Simulation summary

amorphous InGaZnO4, Ga atom (neighbours O at 1.95, 1.97, 2.05, 2.07 and 2.07 Å; H at 1.70 Å; nearest metal Ga at 3.02 Å; 1.7 Å from the defect) at interstitial H (charge -1; as H on metal; nearest metals Ga at 1.7 Å, Zn at 1.8 Å, Ga at 2.9 Å, Zn at 2.9 Å and Ga at 3.2 Å)
functional: HSE06 on r²SCAN geometries
remark: such values missed their lab check; a learned potential made the glass; usually not the lowest form at this charge
quadrupole coupling C_Q of ⁷¹Ga: 7.6 MHz
field-gradient asymmetry η: 0.62

Ga2O3 in the amorphous phase, Ga atom (bonded to 5 O; 3.86 Å from the defect) at an O vacancy (charge 0; the missing O was bonded to 3 Ga; nearest metals Ga at 1.6 Å, Ga at 1.6 Å, Ga at 1.9 Å, Ga at 3.4 Å and Ga at 3.5 Å)
functional: r²SCAN
remark: such values missed their lab check; a learned potential made the glass
quadrupole coupling C_Q of ⁷¹Ga: 25.3 MHz
field-gradient asymmetry η: 0.61